Relaxed structures from a DFT study of interstitial Li at the In core of the perfect 60° dislocation in InP (F-43m)

They can include metastable forms and reference structures, such as a clean host or a free molecule. Learned potentials proposed many of the starting structures, and made any amorphous part.

The defect in the dipole's cell (In288LiP288, charge -1), relaxed in r2SCAN:
577
Lattice="19.6787 -20.5315 -0.9592 23.5939 20.5315 0.4259 0 0 16.707" pbc="T T T"
P 25.703 -0.477 -0.332
P 23.926 -3.851 -0.057
In 19.052 -2.972 -0.064
P 16.711 -3.879 0.041
In 26.338 -2.982 -0.048
P 21.705 -7.259 0.126
P 29.091 -7.174 0.141
In 24.111 -6.407 0.094
P 31.579 -3.53 0.088
P 21.515 -17.526 0.209
In 23.973 -16.65 0.202
P 24.135 -14.083 0.224
In 26.583 -13.247 0.23
P 26.642 -10.662 0.193
In 21.77 -9.818 0.201
In 29.077 -9.785 0.218
In 16.907 -6.416 0.209
In 31.516 -6.183 0.193
P 11.422 -0.627 0.235
In 16.774 -16.691 0.268
P 16.932 -14.136 0.337
In 19.332 -13.247 0.262
P 19.369 -10.69 0.262
In 14.621 -9.843 0.399
P 14.551 -7.314 0.411
In 34.211 -2.828 0.38
P 12.243 -10.704 0.538
In 12.064 -3.08 0.454
In 9.824 -6.61 0.643
P 42.176 -0.472 0.574
P 35.05 -0.347 0.629
In 37.585 0.282 0.555
P 7.408 -7.319 0.77
P 9.804 -4.122 0.799
P 37.955 2.896 0.771
In 5.356 -2.925 0.93
Li 35.442 2.143 0.886
In 35.851 7.311 0.889
In 31.421 0.789 1.028
In 33.327 4.149 0.976
P 33.424 6.637 1.015
P 6.047 -0.441 1.138
In 1.344 0.47 1.101
In 31.007 10.696 1.115
In 8.578 0.392 1.16
P 9.213 2.906 1.193
P 30.998 3.307 1.212
In 28.638 7.384 1.227
P 28.604 9.907 1.233
In 11.795 3.615 1.279
P 11.771 6.262 1.257
P 26.301 6.422 1.328
In 14.185 7.218 1.325
P 14.203 9.834 1.259
P 21.483 9.812 1.347
In 16.641 10.677 1.326
In 23.881 10.693 1.318
P 16.722 13.26 1.319
P 23.948 13.252 1.346
In 26.34 14.161 1.303
In 26.453 3.869 1.379
P 19.112 6.39 1.391
In 21.518 7.249 1.384
In 19.17 14.09 1.361
P 19.403 16.652 1.417
P 26.543 16.71 1.391
In 21.86 17.545 1.429
P 14.921 -0.553 1.465
P 16.854 2.958 1.45
P 24.101 2.963 1.495
In 19.263 3.824 1.485
In 17.262 0.406 1.638
P 22.147 -0.462 1.736
In 24.513 0.427 1.736
P 29.288 -0.369 1.755
P 20.279 -3.849 2.045
In 22.662 -2.986 2.005
P 27.68 -3.79 2.072
In 15.502 -3.001 2.111
In 30.107 -2.804 2.098
P 25.372 -7.239 2.193
In 20.484 -6.399 2.208
In 27.793 -6.359 2.21
P 17.919 -17.569 2.342
In 20.342 -16.656 2.298
P 20.516 -14.099 2.345
In 22.934 -13.227 2.312
P 22.987 -10.663 2.291
P 30.275 -10.713 2.319
In 25.409 -9.81 2.274
P 18.106 -7.278 2.297
P 32.725 -7.146 2.3
In 15.792 -13.241 2.438
In 18.182 -9.824 2.355
In 35.195 -6.367 2.437
P 15.8 -10.701 2.475
In 13.361 -6.476 2.513
P 13.223 -3.956 2.521
P 35.386 -3.789 2.475
In 11.044 -9.904 2.644
In 37.91 -3.015 2.558
P 11.014 -7.396 2.714
P 38.629 -0.522 2.689
In 41.056 0.424 2.669
In 33.62 0.59 2.78
In 6.282 -6.433 2.878
In 8.776 -3.169 2.917
In 36.901 3.917 2.907
P 6.373 -3.898 3
P 34.49 3.098 2.986
P 36.996 6.442 2.962
In 32.223 7.398 3.132
P 2.464 -0.424 3.188
In 4.929 0.47 3.223
P 5.478 3.002 3.249
P 32.21 9.91 3.192
P 9.529 -0.728 3.279
In 7.989 3.805 3.277
In 29.872 4.097 3.299
P 8.102 6.39 3.282
P 29.831 6.611 3.316
In 10.568 7.198 3.332
In 27.435 10.744 3.336
In 13.001 10.762 3.33
In 13.56 0.262 3.428
P 13.136 2.845 3.39
P 15.448 6.374 3.429
In 25.11 7.279 3.419
P 17.858 9.812 3.419
P 25.063 9.833 3.402
In 20.28 10.664 3.435
P 20.362 13.23 3.447
P 27.475 13.281 3.382
In 22.778 14.113 3.442
P 27.612 3.032 3.505
In 15.553 3.786 3.506
P 22.729 6.397 3.478
In 17.872 7.236 3.468
P 23.011 16.67 3.51
In 25.431 17.595 3.492
P 20.513 2.969 3.595
In 22.896 3.841 3.569
P 18.537 -0.456 3.771
In 20.911 0.425 3.79
In 28.081 0.521 3.773
P 25.75 -0.449 3.858
P 23.934 -3.839 4.119
In 19.052 -2.972 4.114
In 26.346 -2.964 4.119
P 16.71 -3.88 4.218
P 31.575 -3.543 4.248
P 21.71 -7.252 4.303
P 29.089 -7.177 4.313
In 24.117 -6.397 4.269
P 21.509 -17.525 4.381
In 16.788 -16.682 4.442
In 23.969 -16.65 4.377
P 24.134 -14.083 4.4
In 19.335 -13.239 4.439
In 26.581 -13.248 4.406
P 19.374 -10.683 4.439
P 26.641 -10.662 4.369
In 21.774 -9.811 4.378
In 29.076 -9.787 4.393
In 16.906 -6.417 4.386
In 31.514 -6.192 4.361
P 11.424 -0.627 4.412
P 16.94 -14.128 4.514
In 14.619 -9.847 4.577
P 14.55 -7.318 4.587
In 12.064 -3.08 4.631
In 34.204 -2.856 4.559
P 12.24 -10.71 4.715
P 34.97 -0.371 4.738
In 37.435 0.423 4.723
In 9.825 -6.61 4.822
P 42.169 -0.47 4.752
P 37.987 2.943 4.948
P 7.408 -7.319 4.951
P 9.804 -4.122 4.977
In 5.357 -2.926 5.108
In 33.43 4.068 5.125
In 35.847 7.305 5.073
P 33.433 6.576 5.183
P 6.053 -0.443 5.314
In 8.581 0.391 5.337
In 1.337 0.471 5.278
P 31.065 3.246 5.345
In 31.008 10.697 5.301
P 9.214 2.906 5.369
P 11.771 6.262 5.433
In 28.64 7.388 5.416
P 14.203 9.834 5.433
P 28.605 9.909 5.42
In 11.795 3.615 5.455
P 26.298 6.436 5.516
In 14.185 7.218 5.5
P 21.483 9.811 5.525
In 16.64 10.68 5.498
In 23.881 10.692 5.497
P 23.949 13.25 5.524
P 16.72 13.264 5.487
In 19.17 14.086 5.539
In 26.34 14.159 5.484
P 14.92 -0.555 5.643
P 16.853 2.957 5.628
In 26.434 3.888 5.583
P 19.111 6.39 5.567
In 21.517 7.249 5.563
P 19.408 16.645 5.601
P 26.545 16.708 5.569
In 21.862 17.544 5.605
P 24.094 2.965 5.68
In 19.262 3.824 5.663
In 17.26 0.406 5.816
P 22.156 -0.458 5.915
P 29.307 -0.41 5.899
In 24.523 0.431 5.91
In 31.437 0.847 6.021
P 20.282 -3.846 6.222
P 27.681 -3.791 6.245
In 22.665 -2.983 6.182
In 15.501 -3.003 6.288
In 30.126 -2.873 6.281
P 25.373 -7.236 6.369
In 20.486 -6.396 6.385
In 27.796 -6.364 6.384
P 17.925 -17.569 6.518
In 20.344 -16.656 6.476
P 20.517 -14.097 6.521
In 22.935 -13.225 6.488
P 22.988 -10.661 6.467
P 30.275 -10.714 6.494
In 18.184 -9.821 6.532
In 25.411 -9.808 6.45
P 18.108 -7.275 6.474
P 32.726 -7.15 6.472
In 15.793 -13.238 6.615
In 35.199 -6.378 6.612
P 35.395 -3.802 6.647
P 15.802 -10.699 6.653
In 13.359 -6.48 6.69
P 13.222 -3.96 6.698
In 37.909 -2.986 6.723
In 11.043 -9.91 6.823
P 38.566 -0.478 6.81
In 41.018 0.43 6.829
P 11.012 -7.401 6.892
In 34.03 0.648 6.91
In 6.281 -6.434 7.058
In 8.775 -3.17 7.094
In 36.924 3.908 7.052
P 37.003 6.439 7.142
P 6.372 -3.899 7.178
P 34.538 3.139 7.182
In 32.25 7.365 7.302
P 2.473 -0.424 7.355
In 4.934 0.472 7.396
P 5.478 3.004 7.422
P 32.215 9.882 7.365
P 9.527 -0.729 7.457
In 7.989 3.805 7.452
In 29.917 4.058 7.463
P 8.102 6.39 7.458
P 29.855 6.571 7.479
In 10.568 7.197 7.508
In 27.435 10.74 7.522
In 13.001 10.759 7.505
In 13.556 0.26 7.604
P 13.134 2.844 7.567
P 15.446 6.373 7.605
In 17.869 7.235 7.643
In 25.106 7.285 7.606
P 17.857 9.81 7.591
P 25.06 9.836 7.584
In 20.278 10.662 7.612
P 20.363 13.226 7.623
P 27.475 13.278 7.564
In 22.777 14.112 7.618
P 27.641 3.019 7.672
In 15.55 3.785 7.683
P 22.728 6.398 7.658
P 23.013 16.668 7.685
In 25.431 17.598 7.666
P 20.51 2.969 7.774
In 22.892 3.842 7.754
P 18.538 -0.455 7.947
P 25.774 -0.457 8.029
In 20.913 0.426 7.967
In 28.102 0.51 7.964
P 23.937 -3.838 8.296
In 19.052 -2.972 8.29
In 26.352 -2.976 8.302
In 24.118 -6.397 8.446
P 16.711 -3.88 8.395
P 31.58 -3.559 8.436
P 26.641 -10.662 8.546
P 21.712 -7.25 8.48
P 29.09 -7.179 8.49
In 31.518 -6.21 8.54
P 21.516 -17.523 8.556
In 16.793 -16.681 8.618
In 23.973 -16.648 8.552
P 24.136 -14.082 8.575
In 19.338 -13.237 8.615
In 26.583 -13.247 8.582
P 19.376 -10.681 8.616
In 21.775 -9.81 8.554
In 29.077 -9.79 8.57
In 16.905 -6.418 8.562
P 11.422 -0.631 8.59
P 16.944 -14.126 8.691
In 34.212 -2.886 8.731
In 14.616 -9.85 8.753
P 14.549 -7.32 8.765
In 12.063 -3.084 8.808
P 12.239 -10.718 8.893
P 42.178 -0.469 8.893
In 37.489 0.427 8.919
In 9.823 -6.615 8.999
P 35.02 -0.412 8.964
P 7.408 -7.332 9.125
P 37.991 2.954 9.124
P 9.802 -4.126 9.154
In 35.845 7.295 9.249
In 5.356 -2.922 9.284
In 33.438 4.041 9.312
In 1.344 0.473 9.438
P 33.434 6.555 9.372
P 6.05 -0.439 9.491
In 8.579 0.392 9.514
P 9.212 2.907 9.546
P 31.08 3.189 9.537
In 31.011 10.681 9.472
In 11.794 3.614 9.632
P 11.77 6.261 9.61
In 28.659 7.347 9.588
P 14.203 9.831 9.609
P 28.613 9.877 9.591
P 19.106 6.391 9.744
P 26.306 6.422 9.688
In 14.184 7.216 9.677
In 21.512 7.25 9.74
P 21.479 9.811 9.702
In 16.641 10.671 9.674
In 23.875 10.695 9.676
P 16.725 13.252 9.66
P 23.946 13.253 9.702
In 19.169 14.092 9.708
In 26.336 14.167 9.659
P 26.543 16.714 9.746
P 14.918 -0.556 9.819
P 16.85 2.957 9.804
In 19.257 3.826 9.84
In 26.459 3.874 9.764
P 19.407 16.654 9.761
In 21.863 17.547 9.777
P 24.11 2.963 9.851
In 17.257 0.405 9.991
P 22.166 -0.457 10.086
P 29.334 -0.413 10.095
In 24.537 0.428 10.085
P 20.283 -3.845 10.398
P 27.683 -3.795 10.428
In 22.667 -2.983 10.36
In 31.458 0.828 10.402
P 25.374 -7.236 10.547
In 15.5 -3.004 10.464
In 30.129 -2.882 10.47
P 22.99 -10.659 10.644
In 25.412 -9.809 10.627
In 20.487 -6.396 10.562
In 27.798 -6.368 10.564
P 17.94 -17.562 10.693
In 20.355 -16.651 10.652
P 20.522 -14.094 10.697
In 22.939 -13.224 10.665
P 30.273 -10.717 10.672
In 18.184 -9.82 10.708
P 18.108 -7.274 10.651
P 32.725 -7.159 10.654
In 15.795 -13.237 10.79
P 15.803 -10.698 10.83
In 35.202 -6.399 10.785
P 35.406 -3.829 10.814
In 13.358 -6.482 10.866
P 13.221 -3.961 10.874
In 37.917 -2.996 10.895
In 11.042 -9.915 10.999
P 38.654 -0.503 10.962
In 41.079 0.434 10.986
P 11.012 -7.405 11.068
In 34.097 0.645 11.127
In 6.28 -6.433 11.228
In 36.928 3.912 11.229
In 8.774 -3.17 11.27
P 37.005 6.441 11.323
P 6.372 -3.898 11.352
P 34.544 3.144 11.389
P 2.464 -0.419 11.529
In 32.247 7.361 11.48
P 32.213 9.878 11.543
P 9.527 -0.728 11.634
In 4.928 0.473 11.572
P 5.476 3.004 11.601
In 7.988 3.805 11.63
P 8.101 6.389 11.635
P 13.134 2.845 11.744
In 29.943 4.011 11.682
P 29.863 6.534 11.661
In 10.566 7.195 11.686
In 27.433 10.742 11.678
In 13.001 10.752 11.683
P 27.474 13.279 11.732
In 13.557 0.261 11.781
P 15.445 6.374 11.783
P 22.727 6.396 11.83
In 17.868 7.237 11.823
In 25.108 7.277 11.777
P 17.854 9.813 11.773
P 25.061 9.831 11.756
In 20.276 10.664 11.789
P 20.36 13.229 11.796
In 22.774 14.116 11.795
In 25.43 17.601 11.844
P 20.512 2.969 11.945
P 27.648 2.998 11.853
In 15.55 3.786 11.86
In 22.896 3.839 11.924
P 23.011 16.674 11.861
P 18.536 -0.457 12.119
In 20.909 0.425 12.134
P 25.768 -0.463 12.206
In 28.107 0.484 12.169
P 23.935 -3.841 12.473
In 19.051 -2.973 12.466
In 26.35 -2.979 12.486
In 24.117 -6.4 12.624
P 16.71 -3.881 12.571
P 31.585 -3.563 12.618
P 21.513 -17.522 12.739
In 23.971 -16.649 12.733
P 26.641 -10.663 12.723
In 21.776 -9.81 12.731
In 29.076 -9.791 12.748
P 21.71 -7.251 12.656
P 29.089 -7.181 12.671
In 16.904 -6.419 12.739
In 31.517 -6.21 12.72
In 16.805 -16.677 12.792
P 24.135 -14.082 12.754
In 19.343 -13.236 12.791
In 26.582 -13.249 12.76
P 19.376 -10.681 12.792
P 11.422 -0.629 12.767
P 16.949 -14.124 12.866
In 14.614 -9.852 12.93
P 14.548 -7.322 12.941
In 34.223 -2.917 12.896
In 12.063 -3.082 12.984
P 12.237 -10.722 13.071
P 35.21 -0.501 13.056
P 42.181 -0.466 13.082
In 37.61 0.418 13.065
In 9.823 -6.612 13.173
P 7.407 -7.321 13.298
P 9.803 -4.123 13.33
P 38.008 2.953 13.297
In 35.839 7.29 13.426
In 5.355 -2.924 13.459
In 33.369 4.037 13.482
In 1.347 0.473 13.622
P 33.426 6.551 13.556
In 31.006 10.694 13.64
P 6.046 -0.44 13.667
In 8.576 0.392 13.69
P 9.212 2.906 13.723
In 28.641 7.373 13.736
P 31.057 3.12 13.778
In 11.794 3.614 13.81
P 11.77 6.261 13.788
P 14.202 9.833 13.79
P 28.606 9.898 13.752
In 23.878 10.694 13.848
P 16.718 13.26 13.85
In 26.338 14.163 13.832
In 26.459 3.861 13.941
P 19.11 6.391 13.921
P 26.303 6.414 13.858
In 14.184 7.217 13.856
In 21.516 7.25 13.916
P 21.481 9.813 13.877
In 16.639 10.677 13.857
P 23.946 13.253 13.876
In 19.168 14.084 13.885
P 19.411 16.644 13.934
P 26.542 16.712 13.921
P 14.921 -0.554 13.995
P 16.853 2.958 13.98
P 24.103 2.963 14.023
In 19.262 3.825 14.015
In 21.864 17.55 13.956
In 17.261 0.406 14.167
P 22.146 -0.463 14.255
P 29.329 -0.414 14.283
In 24.511 0.426 14.25
In 22.663 -2.986 14.536
P 20.279 -3.849 14.575
P 27.678 -3.801 14.608
In 15.502 -3.002 14.641
In 30.12 -2.861 14.64
P 25.37 -7.242 14.724
In 20.485 -6.398 14.738
In 27.792 -6.37 14.743
In 20.348 -16.654 14.836
In 22.936 -13.227 14.843
P 22.987 -10.663 14.821
In 25.409 -9.813 14.805
P 18.106 -7.276 14.827
P 32.723 -7.149 14.837
In 31.482 0.756 14.781
P 17.926 -17.564 14.879
P 20.518 -14.097 14.876
P 30.274 -10.714 14.85
In 18.184 -9.822 14.884
In 15.799 -13.235 14.963
P 15.803 -10.697 15.006
In 13.361 -6.477 15.042
In 35.195 -6.38 14.978
P 35.392 -3.802 15.018
P 13.223 -3.957 15.051
In 37.915 -3.02 15.063
In 34.161 0.575 15.105
In 11.043 -9.905 15.173
P 11.014 -7.397 15.244
P 38.67 -0.534 15.151
In 41.088 0.428 15.187
In 6.281 -6.433 15.405
In 8.775 -3.169 15.446
In 36.916 3.916 15.384
P 6.372 -3.898 15.529
P 37.009 6.441 15.498
P 34.51 3.148 15.558
In 32.222 7.393 15.64
P 2.462 -0.421 15.713
P 32.211 9.906 15.713
P 9.527 -0.727 15.81
In 4.928 0.471 15.752
P 5.478 3.003 15.779
In 7.989 3.805 15.807
In 29.901 4.106 15.809
P 8.102 6.39 15.813
P 29.828 6.615 15.824
P 13.136 2.845 15.92
In 10.567 7.197 15.863
In 25.112 7.279 15.947
P 25.062 9.832 15.93
In 27.436 10.739 15.856
In 13 10.76 15.863
P 27.475 13.278 15.908
In 13.559 0.262 15.958
P 27.649 2.984 16.023
In 15.552 3.786 16.037
P 15.447 6.374 15.96
P 22.731 6.395 16.006
In 17.871 7.236 16
P 17.857 9.812 15.951
In 20.279 10.665 15.966
P 20.36 13.231 15.976
In 22.775 14.115 15.971
P 23.009 16.673 16.04
In 25.43 17.599 16.021
P 20.512 2.968 16.123
In 22.895 3.838 16.099
P 18.538 -0.455 16.298
In 20.913 0.425 16.315
In 28.045 0.436 16.325
